DFT results

According to r²SCAN+D3(BJ), an iodine dopant on a tellurium site (site 1 of 3) in Pt2TiSe3Te3 (P3m1, trigonal) (substituted fraction x = 1/12) has a lattice constant a of 3.854 Å, a lattice constant c of 16.59 Å, a mean distance from the doped site to its 3 nearest neighbours of 2.767 Å and a change in volume per atom of 0.363 %.

At the HSE06 level, the (001) surface plane of Pt2GaSi (platinum gallium silicide) (P2_1/m, monoclinic) (18.7 Å slab) shows a work function of 4.10 eV.

At the SCAN level, an yttrium dopant on an iridium site in IrGe4 (iridium germanide) (P3_121, trigonal) (substituted fraction x = 1/6) shows a density of states within about 0.4 eV of the Fermi level of 0.298 states/eV per atom.

According to r2SCAN, NiAs-type ZrTe (P63/mmc) has an elastic constant C33 of 200.2 GPa, an elastic constant C44 of 112.6 GPa, a Poisson's ratio (Hill average) of 0.252, a longitudinal speed of sound in a polycrystal of 4.853 km/s, a transverse speed of sound in a polycrystal of 2.795 km/s and an elastic Debye temperature of 319.8 K.